Computed values

Task: estimate the PBEsol on HSE06 geometries result for the K_i–Zr_Si center in α-quartz SiO2 (charge 0, spin 1/2, about C1 symmetry, nucleus: O with 1 Si at 1.58 Å, 1 Zr at 2.02 Å and 1 K at 2.58 Å, 2.02 Å from the atom with the most spin) (remark: this charge is never the stable one).
Answer: a_iso(¹⁷O) -15.5 MHz, anisotropic ¹⁷O hyperfine coupling constant b (A∥ = a + 2b) -1.56 MHz, ¹⁷O quadrupolar coupling constant CQ -2.98 MHz and Voronoi atomic spin population ρ 0.043 electrons

Task: estimate the PBEsol on HSE06 geometries result for S on O's site in HfZrO4 (Pc) (polar orthorhombic phase, Hf and Zr in alternate (001) planes, charge +3, spin 1/2, on the O site with 2 Hf and 1 Zr at a mean 2.11 Å, about C1 symmetry, nucleus: O with 2 Hf at 2.01 to 2.14 Å and 2 Zr at 2.23 to 2.33 Å, 4.15 Å from the atom with the most spin) (remark: this charge is never the stable one).
Answer: a_iso(¹⁷O) -3.60 MHz, anisotropic ¹⁷O hyperfine coupling constant b (A∥ = a + 2b) -3.62 MHz, ¹⁷O quadrupolar coupling constant CQ -1.42 MHz and Voronoi atomic spin population ρ 0.022 electrons

Q: What does r2SCAN on HSE06 geometries give for the C_O–C_O center in monoclinic ZrO2 (P2_1/c) (charge -1, spin 1/2, on the O site with 4 Zr at a mean 2.21 Å and the O site with 3 Zr at a mean 2.09 Å, about C1 symmetry, nucleus: O with 3 Zr at 2.03 to 2.16 Å, 2.99 Å from the atom with the most spin) (remark: this charge is never the stable one; in a test radical the isotropic part was over 25% off the all-electron value)?
A: The a_iso(¹⁷O) is -6.27 MHz and the anisotropic ¹⁷O hyperfine coupling constant b (A∥ = a + 2b) is -3.45 MHz.

Task: estimate the r2SCAN on HSE06 geometries result for the Y_Al–F_O center in α-Al2O3 (R-3c) (charge 0, spin 1/2, about C1 symmetry, nucleus: O with 4 Al at 1.85 to 1.96 Å, 3.53 Å from the atom with the most spin) (remark: this charge is never the stable one; in a test radical the isotropic part was over 25% off the all-electron value).
Answer: a_iso(¹⁷O) -66.8 MHz and anisotropic ¹⁷O hyperfine coupling constant b (A∥ = a + 2b) -4.42 MHz